Relaxed structures from a DFT study of Y on Pt's site at the coherent twin boundary on (111) in Pt (Fm-3m)

They can include metastable forms and reference structures, such as a clean host or a free molecule. Learned potentials proposed many of the starting structures, and made any amorphous part.

A guest at one site (Pt191Y), relaxed in r2SCAN:
192
Lattice="8.3613 -4.8274 0 0 9.6548 0 0 0 36.4897" pbc="T T T"
Pt 5.574 -3.218 2.222
Pt 1.4 -0.807 2.22
Pt 4.174 -0.807 2.22
Pt 6.949 -0.794 2.209
Pt 0.001 1.616 2.22
Pt 2.787 1.609 2.224
Pt 5.573 1.616 2.22
Pt 1.388 4.019 2.22
Pt 4.186 4.019 2.22
Pt 6.986 4.034 2.209
Pt 0 6.437 2.222
Pt 2.787 6.415 2.209
Pt 6.976 -4.013 4.499
Pt 5.562 -1.606 4.499
Pt 8.332 -1.592 4.467
Pt 1.395 0.806 4.497
Pt 4.179 0.806 4.497
Pt 6.959 0.814 4.499
Pt 2.787 3.216 4.497
Pt 5.603 3.235 4.467
Pt 1.39 5.62 4.499
Pt 4.185 5.62 4.499
Pt 0.013 8.048 4.499
Pt 2.787 8.012 4.467
Pt 6.964 -2.408 6.77
Pt 0.011 0.007 6.784
Pt 2.787 -0.017 6.756
Pt 5.563 0.007 6.784
Pt 8.354 0.001 6.77
Pt 1.379 2.422 6.756
Pt 4.195 2.422 6.756
Pt 6.972 2.42 6.77
Pt 2.787 4.814 6.784
Pt 5.581 4.828 6.77
Pt 1.397 7.235 6.77
Pt 4.178 7.235 6.77
Pt 5.574 -3.218 9.085
Pt 8.321 -3.201 9.085
Pt 4.186 -0.848 9.085
Pt 6.953 -0.796 9.085
Y 2.787 1.609 9.085
Pt 5.614 1.626 9.085
Pt 1.359 4.049 9.085
Pt 4.216 4.049 9.085
Pt 6.983 4.032 9.085
Pt 0 6.437 9.085
Pt 2.787 6.419 9.085
Pt 1.389 8.807 9.085
Pt 6.964 -2.408 11.401
Pt 0.011 0.007 11.387
Pt 2.787 -0.017 11.415
Pt 5.563 0.007 11.387
Pt 8.354 0.001 11.401
Pt 1.379 2.422 11.415
Pt 4.195 2.422 11.415
Pt 6.972 2.42 11.401
Pt 2.787 4.814 11.387
Pt 5.581 4.828 11.401
Pt 1.397 7.235 11.401
Pt 4.178 7.235 11.401
Pt 6.976 -4.013 13.672
Pt 5.562 -1.606 13.672
Pt 8.332 -1.592 13.704
Pt 1.395 0.806 13.674
Pt 4.179 0.806 13.674
Pt 6.959 0.814 13.672
Pt 2.787 3.216 13.674
Pt 5.603 3.235 13.704
Pt 1.39 5.62 13.672
Pt 4.185 5.62 13.672
Pt 0.013 8.048 13.672
Pt 2.787 8.012 13.704
Pt 5.574 -3.218 15.949
Pt 2.787 1.609 15.947
Pt 0 6.437 15.949
Pt 1.4 -0.807 15.951
Pt 4.174 -0.807 15.951
Pt 6.949 -0.794 15.961
Pt 0.001 1.616 15.951
Pt 5.573 1.616 15.951
Pt 1.388 4.019 15.951
Pt 4.186 4.019 15.951
Pt 6.986 4.034 15.961
Pt 2.787 6.415 15.961
Pt 4.181 -2.414 18.225
Pt 6.967 -2.414 18.225
Pt 0.002 0.001 18.223
Pt 2.787 0 18.223
Pt 5.573 0.001 18.223
Pt 1.394 2.414 18.223
Pt 4.181 2.414 18.223
Pt 6.968 2.413 18.225
Pt 0 4.828 18.225
Pt 2.787 4.826 18.223
Pt 5.574 4.828 18.225
Pt 1.393 7.241 18.225
Pt 6.967 -4.023 20.497
Pt 2.787 -1.609 20.496
Pt 5.575 -1.609 20.497
Pt 1.392 0.804 20.492
Pt 4.182 0.804 20.492
Pt 6.968 0.804 20.497
Pt 0 3.218 20.496
Pt 2.787 3.22 20.492
Pt 5.574 3.218 20.496
Pt 1.393 5.632 20.497
Pt 4.181 5.632 20.497
Pt 0 8.045 20.497
Pt 5.574 -3.218 22.769
Pt 1.394 -0.804 22.765
Pt 4.181 -0.804 22.765
Pt 6.968 -0.805 22.767
Pt 0.001 1.609 22.765
Pt 2.787 1.609 22.762
Pt 5.573 1.609 22.765
Pt 1.394 4.022 22.765
Pt 4.18 4.022 22.765
Pt 6.967 4.022 22.767
Pt 0 6.437 22.769
Pt 2.787 6.437 22.767
Pt 4.181 -2.413 25.034
Pt 6.968 -2.414 25.034
Pt 0 0 25.033
Pt 2.787 0 25.032
Pt 5.574 0 25.033
Pt 1.394 2.413 25.032
Pt 4.18 2.413 25.032
Pt 6.967 2.413 25.034
Pt 0.001 4.827 25.034
Pt 2.787 4.827 25.033
Pt 5.574 4.827 25.034
Pt 1.393 7.242 25.034
Pt 6.968 -4.022 27.33
Pt 2.787 -1.609 27.33
Pt 5.574 -1.609 27.33
Pt 1.394 0.805 27.33
Pt 4.181 0.805 27.33
Pt 6.967 0.805 27.33
Pt 0 3.218 27.33
Pt 2.787 3.218 27.33
Pt 5.575 3.218 27.33
Pt 1.393 5.631 27.33
Pt 4.181 5.631 27.33
Pt 0.001 8.046 27.33
Pt 4.181 -2.413 29.627
Pt 6.968 -2.414 29.627
Pt 0 0 29.627
Pt 2.787 0 29.628
Pt 5.574 0 29.627
Pt 1.394 2.413 29.628
Pt 4.18 2.413 29.628
Pt 6.967 2.413 29.627
Pt 0.001 4.827 29.627
Pt 2.787 4.827 29.627
Pt 5.574 4.827 29.627
Pt 1.393 7.242 29.627
Pt 5.574 -3.218 31.892
Pt 1.394 -0.804 31.895
Pt 4.181 -0.804 31.895
Pt 6.968 -0.805 31.893
Pt 0.001 1.609 31.895
Pt 2.787 1.609 31.898
Pt 5.573 1.609 31.895
Pt 1.394 4.022 31.895
Pt 4.18 4.022 31.895
Pt 6.967 4.022 31.893
Pt 0 6.437 31.892
Pt 2.787 6.437 31.893
Pt 6.967 -4.023 34.163
Pt 2.787 -1.609 34.164
Pt 5.575 -1.609 34.163
Pt 1.392 0.804 34.168
Pt 4.182 0.804 34.168
Pt 6.968 0.804 34.163
Pt 0 3.218 34.164
Pt 2.787 3.22 34.168
Pt 5.574 3.218 34.164
Pt 1.393 5.632 34.163
Pt 4.181 5.632 34.163
Pt 0 8.045 34.163
Pt 4.181 -2.414 36.435
Pt 6.967 -2.414 36.435
Pt 0.002 0.001 36.437
Pt 2.787 0 36.438
Pt 5.573 0.001 36.437
Pt 1.394 2.414 36.438
Pt 4.181 2.414 36.438
Pt 6.968 2.413 36.435
Pt 0 4.828 36.435
Pt 2.787 4.826 36.437
Pt 5.574 4.828 36.435
Pt 1.393 7.241 36.435

A guest at one site (Pt191Y), relaxed in r2SCAN:
192
Lattice="8.3613 -4.8274 0 0 9.6548 0 0 0 36.4897" pbc="T T T"
Pt 5.551 -3.205 2.197
Pt 1.392 -0.804 2.234
Pt 4.174 -0.797 2.221
Pt 6.965 -0.814 2.221
Pt 0 1.607 2.234
Pt 2.811 1.623 2.197
Pt 5.584 1.611 2.221
Pt 1.397 4.014 2.221
Pt 4.187 4.03 2.221
Pt 6.969 4.024 2.234
Pt 0 6.409 2.197
Pt 2.778 6.439 2.221
Pt 6.96 -4.018 4.501
Pt 2.786 -1.608 4.507
Pt 5.576 -1.611 4.494
Pt 1.401 0.809 4.501
Pt 4.178 0.804 4.494
Pt 6.969 0.807 4.494
Pt 0 3.217 4.507
Pt 2.785 3.216 4.494
Pt 5.576 3.219 4.507
Pt 1.393 5.635 4.494
Pt 4.183 5.631 4.494
Pt 0 8.037 4.501
Pt 4.188 -2.418 6.773
Pt 6.958 -2.388 6.785
Pt 2.814 -0.005 6.785
Pt 5.574 0 6.766
Pt 1.403 2.44 6.785
Pt 4.173 2.409 6.773
Pt 6.95 2.393 6.785
Pt 0 4.836 6.773
Pt 2.787 4.827 6.766
Pt 5.547 4.822 6.785
Pt 1.411 7.22 6.785
Y 0 0 6.862
Pt 5.598 -3.232 9.088
Pt 1.457 -0.841 9.144
Pt 4.207 -0.819 9.086
Pt 6.967 -0.774 9.086
Pt 2.764 1.596 9.088
Pt 5.548 1.593 9.086
Pt 0 1.682 9.144
Pt 4.154 4.008 9.086
Pt 6.905 3.986 9.144
Pt 1.394 4.053 9.086
Pt 2.813 6.421 9.086
Pt 0 6.464 9.088
Pt 4.165 -2.405 11.393
Pt 6.95 -2.415 11.416
Pt 0 0 11.401
Pt 2.795 0.016 11.416
Pt 5.574 0 11.399
Pt 1.412 2.412 11.416
Pt 4.196 2.423 11.393
Pt 6.978 2.399 11.416
Pt 0 4.809 11.393
Pt 2.787 4.827 11.399
Pt 5.566 4.844 11.416
Pt 1.383 7.226 11.416
Pt 6.968 -4.023 13.681
Pt 2.781 -1.606 13.674
Pt 5.565 -1.607 13.675
Pt 1.394 0.805 13.681
Pt 4.187 0.812 13.675
Pt 6.971 0.796 13.675
Pt 0 3.212 13.674
Pt 2.796 3.22 13.675
Pt 5.58 3.222 13.674
Pt 1.39 5.623 13.675
Pt 4.175 5.639 13.675
Pt 0 8.046 13.681
Pt 5.572 -3.217 15.948
Pt 1.393 -0.804 15.949
Pt 4.179 -0.803 15.945
Pt 6.967 -0.807 15.945
Pt 0 1.609 15.949
Pt 2.79 1.611 15.948
Pt 5.576 1.61 15.945
Pt 1.394 4.021 15.945
Pt 4.182 4.024 15.945
Pt 6.968 4.023 15.949
Pt 0 6.434 15.948
Pt 2.785 6.437 15.945
Pt 4.18 -2.413 18.219
Pt 6.968 -2.413 18.219
Pt 0 0 18.22
Pt 2.787 0 18.219
Pt 5.574 0 18.218
Pt 1.394 2.414 18.219
Pt 4.181 2.414 18.219
Pt 6.968 2.413 18.219
Pt 0 4.827 18.219
Pt 2.787 4.827 18.218
Pt 5.574 4.827 18.219
Pt 1.394 7.241 18.219
Pt 6.968 -4.023 20.492
Pt 2.787 -1.609 20.491
Pt 5.575 -1.609 20.491
Pt 1.393 0.804 20.492
Pt 4.18 0.804 20.491
Pt 6.968 0.805 20.491
Pt 0 3.218 20.491
Pt 2.787 3.218 20.491
Pt 5.574 3.218 20.491
Pt 1.394 5.632 20.491
Pt 4.181 5.632 20.491
Pt 0 8.046 20.492
Pt 5.574 -3.218 22.761
Pt 1.393 -0.804 22.763
Pt 4.18 -0.804 22.761
Pt 6.968 -0.805 22.761
Pt 0 1.609 22.763
Pt 2.787 1.609 22.761
Pt 5.575 1.609 22.761
Pt 1.394 4.022 22.761
Pt 4.181 4.023 22.761
Pt 6.968 4.023 22.763
Pt 0 6.436 22.761
Pt 2.787 6.437 22.761
Pt 4.18 -2.413 25.028
Pt 6.968 -2.414 25.029
Pt 0 0 25.032
Pt 2.787 0 25.029
Pt 5.574 0 25.027
Pt 1.393 2.413 25.029
Pt 4.181 2.414 25.028
Pt 6.968 2.414 25.029
Pt 0 4.827 25.028
Pt 2.787 4.827 25.027
Pt 5.575 4.828 25.029
Pt 1.393 7.241 25.029
Pt 6.967 -4.023 27.329
Pt 2.787 -1.609 27.327
Pt 5.574 -1.609 27.324
Pt 1.394 0.805 27.329
Pt 4.181 0.805 27.324
Pt 6.968 0.804 27.324
Pt 0 3.218 27.327
Pt 2.787 3.218 27.324
Pt 5.574 3.218 27.327
Pt 1.394 5.632 27.324
Pt 4.18 5.632 27.324
Pt 0 8.045 27.329
Pt 4.182 -2.415 29.622
Pt 6.969 -2.414 29.625
Pt 0 0 29.63
Pt 2.786 -0.001 29.625
Pt 5.574 0 29.62
Pt 1.392 2.414 29.625
Pt 4.179 2.413 29.622
Pt 6.967 2.415 29.625
Pt 0 4.829 29.622
Pt 2.787 4.827 29.62
Pt 5.575 4.826 29.625
Pt 1.394 7.242 29.625
Pt 5.575 -3.219 31.891
Pt 1.395 -0.805 31.897
Pt 4.181 -0.805 31.888
Pt 6.968 -0.804 31.888
Pt 0 1.61 31.897
Pt 2.786 1.609 31.891
Pt 5.573 1.609 31.888
Pt 1.393 4.024 31.888
Pt 4.18 4.022 31.888
Pt 6.967 4.022 31.897
Pt 0 6.438 31.891
Pt 2.788 6.436 31.888
Pt 6.969 -4.023 34.166
Pt 2.787 -1.609 34.162
Pt 5.575 -1.609 34.158
Pt 1.393 0.804 34.166
Pt 4.18 0.803 34.158
Pt 6.967 0.805 34.158
Pt 0 3.218 34.162
Pt 2.786 3.219 34.158
Pt 5.574 3.218 34.162
Pt 1.394 5.633 34.158
Pt 4.181 5.631 34.158
Pt 0 8.047 34.166
Pt 4.167 -2.406 36.423
Pt 6.965 -2.417 36.436
Pt 0 0 36.449
Pt 2.785 0.005 36.436
Pt 5.574 0 36.433
Pt 1.397 2.41 36.436
Pt 4.194 2.422 36.423
Pt 6.973 2.413 36.436
Pt 0 4.811 36.423
Pt 2.787 4.827 36.433
Pt 5.576 4.832 36.436
Pt 1.389 7.24 36.436

A guest at one site (Pt191Y), relaxed in r2SCAN:
192
Lattice="8.3613 -4.8274 0 0 9.6548 0 0 0 36.4897" pbc="T T T"
Pt 5.571 -3.215 2.226
Pt 8.344 -3.209 2.203
Pt 4.176 -0.802 2.234
Pt 6.964 -0.803 2.226
Pt 2.804 1.619 2.203
Pt 5.577 1.612 2.226
Pt 1.394 4.017 2.234
Pt 4.185 4.024 2.226
Pt 6.973 4.026 2.234
Pt 0.001 6.432 2.226
Pt 2.786 6.432 2.226
Pt 1.394 8.831 2.203
Pt 5.574 -1.609 4.513
Pt 8.348 -1.587 4.513
Y 1.394 0.805 4.519
Pt 4.207 0.805 4.513
Pt 6.968 0.805 4.513
Pt 2.8 3.241 4.513
Pt 5.575 3.219 4.513
Pt 8.348 3.196 4.513
Pt 1.394 5.631 4.513
Pt 4.181 5.632 4.513
Pt 6.942 5.632 4.513
Pt 2.8 8.023 4.513
Pt 4.184 -2.415 6.798
Pt 6.972 -2.416 6.789
Pt 2.804 -0.01 6.823
Pt 5.577 -0.002 6.798
Pt 1.394 2.434 6.823
Pt 4.177 2.411 6.789
Pt 6.964 2.412 6.798
Pt 0 4.831 6.798
Pt 2.787 4.831 6.798
Pt 5.571 4.825 6.798
Pt 8.344 4.817 6.823
Pt 1.394 7.246 6.789
Pt 1.394 -0.8 9.1
Pt 4.228 -0.832 9.134
Pt 6.992 -0.808 9.101
Pt 0.004 1.607 9.1
Pt 2.783 1.607 9.1
Pt 5.559 1.59 9.101
Pt 8.352 1.632 9.101
Pt 4.157 4.02 9.101
Pt 6.92 3.995 9.134
Pt 1.394 4.078 9.134
Pt 5.589 6.417 9.101
Pt 2.796 6.459 9.101
Pt 6.97 -2.415 11.402
Pt 2.788 -0.001 11.397
Pt 5.579 0 11.414
Pt 8.359 0.004 11.414
Pt 1.394 2.415 11.397
Pt 4.179 2.413 11.402
Pt 6.966 2.41 11.414
Pt 2.79 4.831 11.414
Pt 5.57 4.828 11.414
Pt 8.36 4.827 11.397
Pt 1.394 7.243 11.402
Pt 4.183 7.237 11.414
Pt 6.97 -4.023 13.672
Pt 2.786 -1.607 13.672
Pt 5.576 -1.61 13.677
Pt 1.394 0.805 13.666
Pt 4.179 0.804 13.672
Pt 6.968 0.805 13.676
Pt 0.001 3.217 13.672
Pt 2.786 3.217 13.672
Pt 5.572 3.217 13.677
Pt 1.394 5.634 13.677
Pt 4.181 5.632 13.676
Pt 0.001 8.048 13.672
Pt 5.574 -3.218 15.944
Pt 1.394 -0.804 15.942
Pt 4.18 -0.804 15.944
Pt 6.968 -0.805 15.944
Pt 0 1.609 15.942
Pt 2.787 1.609 15.942
Pt 5.574 1.609 15.944
Pt 1.394 4.022 15.944
Pt 4.181 4.023 15.944
Pt 6.969 4.023 15.944
Pt 0 6.436 15.944
Pt 2.787 6.436 15.944
Pt 4.18 -2.414 18.215
Pt 6.968 -2.414 18.216
Pt 0 0 18.215
Pt 2.787 0 18.215
Pt 5.574 0 18.215
Pt 1.394 2.413 18.215
Pt 4.18 2.414 18.216
Pt 6.968 2.414 18.215
Pt 0 4.827 18.215
Pt 2.787 4.827 18.215
Pt 5.574 4.828 18.215
Pt 1.394 7.241 18.216
Pt 6.968 -4.023 20.488
Pt 2.787 -1.609 20.488
Pt 5.575 -1.609 20.487
Pt 1.394 0.805 20.487
Pt 4.18 0.804 20.488
Pt 6.968 0.805 20.487
Pt 0 3.218 20.488
Pt 2.787 3.218 20.488
Pt 5.574 3.218 20.487
Pt 1.394 5.633 20.487
Pt 4.181 5.632 20.487
Pt 0 8.046 20.488
Pt 5.574 -3.218 22.758
Pt 1.394 -0.804 22.758
Pt 4.181 -0.805 22.758
Pt 6.968 -0.805 22.758
Pt 0 1.609 22.758
Pt 2.787 1.609 22.758
Pt 5.574 1.609 22.758
Pt 1.394 4.023 22.758
Pt 4.18 4.023 22.758
Pt 6.968 4.023 22.758
Pt 0 6.437 22.758
Pt 2.787 6.437 22.758
Pt 4.181 -2.413 25.024
Pt 6.968 -2.414 25.025
Pt 0 0 25.026
Pt 2.787 0 25.026
Pt 5.574 0 25.024
Pt 1.394 2.413 25.026
Pt 4.18 2.413 25.025
Pt 6.968 2.414 25.024
Pt 0 4.827 25.024
Pt 2.787 4.827 25.024
Pt 5.574 4.827 25.024
Pt 1.394 7.242 25.025
Pt 6.968 -4.023 27.323
Pt 2.787 -1.608 27.323
Pt 5.575 -1.609 27.321
Pt 1.394 0.805 27.326
Pt 4.18 0.804 27.323
Pt 6.968 0.805 27.319
Pt 0.001 3.218 27.323
Pt 2.786 3.218 27.323
Pt 5.574 3.218 27.321
Pt 1.394 5.633 27.321
Pt 4.181 5.632 27.319
Pt 0 8.046 27.323
Pt 4.181 -2.414 29.617
Pt 6.968 -2.414 29.619
Pt 2.788 -0.001 29.623
Pt 5.575 0 29.617
Pt 1.394 2.415 29.623
Pt 4.181 2.414 29.619
Pt 6.967 2.414 29.617
Pt 0 4.828 29.617
Pt 2.787 4.828 29.617
Pt 5.574 4.827 29.617
Pt 8.36 4.827 29.623
Pt 1.394 7.241 29.619
Pt 5.574 -3.219 31.884
Pt 1.394 -0.804 31.888
Pt 4.179 -0.804 31.887
Pt 6.968 -0.804 31.884
Pt 0 1.609 31.888
Pt 2.787 1.609 31.888
Pt 5.575 1.609 31.884
Pt 1.394 4.021 31.887
Pt 4.18 4.023 31.884
Pt 6.969 4.024 31.887
Pt -0.001 6.436 31.884
Pt 2.788 6.436 31.884
Pt 5.558 -1.6 34.147
Pt 5.59 3.228 34.147
Pt 1.394 5.613 34.147
Pt 6.968 -4.017 34.158
Pt 8.357 -1.612 34.158
Pt 1.394 0.805 34.164
Pt 4.18 0.81 34.158
Pt 6.968 0.805 34.159
Pt 2.792 3.215 34.158
Pt 4.181 5.632 34.159
Pt 0.005 8.043 34.158
Pt 2.782 8.043 34.158
Pt 6.938 -2.396 36.406
Pt 0.001 0 36.436
Pt 2.786 0 36.436
Pt 5.567 0.009 36.437
Pt 8.357 -0.011 36.437
Pt 1.394 2.413 36.436
Pt 4.211 2.431 36.406
Pt 6.98 2.416 36.437
Pt 2.791 4.816 36.437
Pt 5.582 4.837 36.437
Pt 1.394 7.207 36.406
Pt 4.169 7.243 36.437

A guest at one site (Pt191Y), relaxed in r2SCAN:
192
Lattice="8.3613 -4.8274 0 0 9.6548 0 0 0 36.4897" pbc="T T T"
Pt 5.574 -3.218 2.239
Pt 8.335 -3.218 2.239
Pt 4.193 -0.828 2.239
Pt 6.967 -0.804 2.239
Y 2.787 1.609 2.235
Pt 5.601 1.61 2.239
Pt 1.38 4.045 2.239
Pt 4.194 4.045 2.239
Pt 6.969 4.023 2.239
Pt 0 6.437 2.239
Pt 2.787 6.436 2.239
Pt 1.381 8.827 2.239
Pt 2.787 -1.604 4.519
Pt 5.578 -1.61 4.526
Pt 1.378 0.795 4.548
Pt 4.197 0.795 4.548
Pt 6.97 0.802 4.526
Pt 0.004 3.216 4.519
Pt 2.787 3.237 4.548
Pt 5.57 3.216 4.519
Pt 8.358 3.218 4.526
Pt 1.395 5.635 4.526
Pt 4.18 5.635 4.526
Pt 6.965 5.629 4.526
Pt 4.185 -2.403 6.8
Pt 6.975 -2.422 6.8
Pt 2.787 0 6.802
Pt 5.603 -0.017 6.831
Pt 1.393 2.414 6.802
Pt 4.181 2.414 6.802
Pt 6.961 2.405 6.8
Pt 0.011 4.826 6.8
Pt 5.563 4.826 6.8
Pt 8.333 4.811 6.831
Pt 2.787 4.861 6.831
Pt 1.39 7.251 6.8
Pt 5.574 -3.218 9.102
Pt 1.388 -0.8 9.105
Pt 4.187 -0.8 9.105
Pt 6.985 -0.815 9.117
Pt 0.001 1.602 9.105
Pt 2.787 1.609 9.098
Pt 5.574 1.602 9.105
Pt 1.4 4.026 9.105
Pt 4.174 4.026 9.105
Pt 6.95 4.013 9.117
Pt 0 6.437 9.102
Pt 2.787 6.457 9.117
Pt 4.182 -2.412 11.405
Pt 6.968 -2.416 11.405
Pt -0.001 0 11.405
Pt 2.787 0 11.399
Pt 5.575 0 11.405
Pt 1.394 2.414 11.399
Pt 4.181 2.414 11.399
Pt 6.967 2.412 11.405
Pt 0.002 4.828 11.405
Pt 2.787 4.828 11.405
Pt 5.572 4.828 11.405
Pt 1.392 7.243 11.405
Pt 6.968 -4.022 13.67
Pt 2.787 -1.609 13.671
Pt 5.573 -1.609 13.67
Pt 1.395 0.805 13.669
Pt 4.18 0.805 13.669
Pt 6.967 0.805 13.67
Pt 0 3.218 13.671
Pt 2.787 3.217 13.669
Pt 5.574 3.218 13.671
Pt 1.393 5.631 13.67
Pt 4.181 5.631 13.67
Pt 0.001 8.046 13.67
Pt 5.574 -3.218 15.94
Pt 1.394 -0.804 15.94
Pt 4.18 -0.804 15.94
Pt 6.967 -0.804 15.94
Pt 0 1.609 15.94
Pt 2.787 1.609 15.939
Pt 5.574 1.609 15.94
Pt 1.394 4.023 15.94
Pt 4.181 4.023 15.94
Pt 6.968 4.023 15.94
Pt 0 6.437 15.94
Pt 2.787 6.436 15.94
Pt 4.181 -2.414 18.212
Pt 6.968 -2.414 18.212
Pt 0 0 18.212
Pt 2.787 0 18.212
Pt 5.574 0 18.212
Pt 1.394 2.414 18.212
Pt 4.181 2.414 18.212
Pt 6.968 2.414 18.212
Pt 0 4.827 18.212
Pt 2.787 4.827 18.212
Pt 5.574 4.827 18.212
Pt 1.394 7.241 18.212
Pt 6.968 -4.023 20.483
Pt 2.787 -1.609 20.484
Pt 5.574 -1.609 20.483
Pt 1.394 0.805 20.484
Pt 4.181 0.805 20.484
Pt 6.968 0.804 20.483
Pt 0.001 3.218 20.484
Pt 2.787 3.218 20.484
Pt 5.574 3.218 20.484
Pt 1.394 5.632 20.483
Pt 4.18 5.632 20.483
Pt 0 8.046 20.483
Pt 5.574 -3.218 22.753
Pt 1.394 -0.804 22.754
Pt 4.18 -0.804 22.754
Pt 6.968 -0.804 22.753
Pt 0 1.609 22.754
Pt 2.787 1.609 22.756
Pt 5.574 1.609 22.754
Pt 1.394 4.023 22.754
Pt 4.181 4.023 22.754
Pt 6.968 4.023 22.753
Pt 0 6.437 22.753
Pt 2.787 6.436 22.753
Pt 4.18 -2.414 25.019
Pt 6.968 -2.413 25.019
Pt 0.001 0.001 25.021
Pt 2.787 0.001 25.024
Pt 5.573 0.001 25.021
Pt 1.394 2.413 25.024
Pt 4.18 2.413 25.024
Pt 6.968 2.414 25.019
Pt 0 4.827 25.019
Pt 2.787 4.826 25.021
Pt 5.575 4.827 25.019
Pt 1.394 7.241 25.019
Pt 6.967 -4.023 27.316
Pt 2.787 -1.609 27.317
Pt 5.575 -1.61 27.316
Pt 1.393 0.804 27.323
Pt 4.182 0.804 27.323
Pt 6.968 0.804 27.316
Pt 0 3.218 27.317
Pt 2.787 3.219 27.323
Pt 5.574 3.218 27.317
Pt 1.393 5.632 27.316
Pt 4.181 5.632 27.316
Pt 0 8.045 27.316
Pt 4.181 -2.414 29.613
Pt 6.967 -2.414 29.613
Pt 0.001 0.001 29.615
Pt 2.787 0 29.617
Pt 5.573 0.001 29.615
Pt 1.394 2.414 29.617
Pt 4.181 2.414 29.617
Pt 6.968 2.413 29.613
Pt 0 4.828 29.613
Pt 2.787 4.826 29.615
Pt 5.574 4.828 29.613
Pt 1.393 7.241 29.613
Pt 5.574 -3.218 31.885
Pt 1.399 -0.807 31.883
Pt 4.175 -0.807 31.883
Pt 6.951 -0.795 31.872
Pt 0.001 1.615 31.883
Pt 2.787 1.609 31.888
Pt 5.573 1.615 31.883
Pt 1.389 4.019 31.883
Pt 4.186 4.019 31.883
Pt 6.985 4.033 31.872
Pt 0 6.437 31.885
Pt 2.787 6.417 31.872
Pt 8.331 -1.591 34.13
Pt 5.605 3.236 34.13
Pt 2.787 8.01 34.13
Pt 6.975 -4.013 34.161
Pt 5.562 -1.607 34.161
Pt 1.394 0.805 34.159
Pt 4.18 0.805 34.159
Pt 6.96 0.814 34.161
Pt 2.787 3.218 34.159
Pt 1.389 5.62 34.161
Pt 4.185 5.62 34.161
Pt 0.012 8.047 34.161
Pt 6.964 -2.411 36.44
Pt 0.005 0.003 36.447
Pt 2.787 -0.02 36.414
Pt 5.569 0.003 36.447
Pt 8.357 0.001 36.44
Pt 1.376 2.424 36.414
Pt 4.198 2.424 36.414
Pt 6.971 2.417 36.44
Pt 2.787 4.822 36.447
Pt 5.578 4.829 36.44
Pt 1.394 7.237 36.44
Pt 4.18 7.237 36.44
